The Ge_Al–Ge_Al complex in α-Al2O3 [R-3c] (charge +1, spin 1/2, about C3 symmetry, nucleus: Al with 6 O at 1.83 to 2.00 Å, 3.4 Å from the atom with the most spin, mean of 3 alike) was studied in DD-PBE0 on HSE06 geometries (remark: this charge is never the stable one; the sign means little, as η is near 1), where its aluminum-27 nuclear quadrupole coupling eQV_zz/h equals -3.01 MHz. Within PBEsol on HSE06 geometries, the Y_Al–V_N complex in w-AlN (charge -1, spin 1, about Cs symmetry, nucleus: Al with 4 N at 1.86 to 1.90 Å, 5.32 Å from the atom with the most spin, mean of 2 alike) (remark: the ground state is unsure) is found to have an aluminum-27 nuclear quadrupole coupling eQV_zz/h of 2.20 MHz and a Voronoi atomic spin population ρ of 0.012 electrons.